formula  space group  functional  remark  calculated E$_g$ sampled on the k-grid (possibly larger than the full-zone gap, set to 0 when less than 0.1 eV) [eV]
Nb3Co2Si  Fd-3m  PBE  -  0.00
Ba$_3$ScCoO$_6$  No. 167  r2SCAN  -  2.26
CsRb$_2$Co$_2$F$_9$  No. 194  PBE+U  -  1.77
NaLuCo$_2$F$_8$  No. 97  PBE+U  -  3.59
In3MnNi2O9  Cmcm  PBE+U  -  0.52
Sm2Fe15Si2  R-3m  PBE  4f levels left out  0.00
Li$_3$Ca$_2$Ni  No. 194  PBE  -  0.00
LiMnMo2O8  C2/c  PBE+U  -  0.71
PbNi$_2$V$_2$O$_8$ (lead nickel vanadate)  No. 148  r2SCAN  -  2.28
SnFe$_3$Mn$_4$O$_{12}$  No. 204  r2SCAN  -  0.00
NaCuV2O6  C2/c  r2SCAN  -  0.96
SrCuVF$_6$  No. 163  PBE+U  -  0.13
Li$_2$VFeGa  No. 64  PBE  -  0.00
Li$_8$Cu$_3$Co$_2$O$_{10}$  No. 8  r2SCAN  -  1.01
Ca$_7$MnPt$_2$O$_{12}$  No. 155  PBE+U  -  2.18
Rb$_3$FeF$_5$  No. 127  r2SCAN  -  2.18
Er3MnCo5  R-3  PBE  4f levels left out  0.00
Gd3Cu4Ga7  C2/m  PBE+U  -  0.00
Au$_2$CoGeO$_4$  No. 7  PBE+U  -  1.36
BaLa2Ni2O7  I4/mmm  PBE+U  -  0.00
Ti3VO6  Cmmm  r2SCAN  -  0.00
La3YMn2O8  P4mm, no. 99  PBE+U  -  1.13
PtFe$_2$O$_4$  No. 74  PBE+U  -  0.98
MnFe$_2$BGe  No. 140  PBE  -  0.00
Er$_2$Mn$_3$Ge$_5$  No. 72  PBE  4f levels left out  0.00
CsRbCo2F8  P4/nmm  PBE+U  -  2.29
LaCoNi8In2  P4/mbm  PBE  -  0.00
Ca$_3$NiTaO$_7$  No. 107  r2SCAN  -  0.00
Zr$_3$V$_9$Ge$_{10}$  No. 8  PBE  -  0.00
Ca3MnSi2O8  C2/c  PBE+U  -  3.53
LaCrCo$_4$  No. 71  PBE  -  0.00
Eu$_2$Ni$_5$C$_3$  No. 127  PBE+U  -  0.00